Simulation summary

[r2SCAN0] Cs5P5Se12 [P-4]: formation enthalpy = -0.78 eV atom⁻¹